Crystal & Space group & measured & Method & Remark & E_form [eV atom⁻¹] \\
\hline
copper(II) oxide & P4_2/mmc, no. 131 & CuO (tenorite, C2/c): formation enthalpy -157.3 kJ/mol (298 K) & revPBE & doubtful: it includes the strain energy of another functional's geometry & -0.4 \\
ordered ZnGa0.25Al1.75 & R3m, no. 160 & - & DFT-PBEsol & - & 0.1 \\
Mo2 Te8 Ti1 W1 & Pm, no. 6 & - & r2SCAN+rVV10 & doubtful: it includes the strain energy of another functional's geometry & -0.3 \\
rutile HfO2 & P42/mnm & HfO2 (monoclinic, P21/c): formation enthalpy -1113 kJ/mol (298 K) & LAK & doubtful: it includes the strain energy of another functional's geometry & -3.9 \\
B1 Ga2 Pd3 Ti3 & Amm2, no. 38 & - & DFT-r2SCAN & doubtful: it includes the strain energy of another functional's geometry & -0.5 \\
Cr6PAs5 & R32 & - & SevenNet-l3i5 (machine-learned potential) & - & -0.3 \\
La2 Na2 O10 Sn3 & I4/mmm, no. 139 & - & r2SCAN+D3(BJ) & - & -2.4 \\
Sc3Ga2AlN6 & Cm & - & DFT-PBE & - & -1.4 \\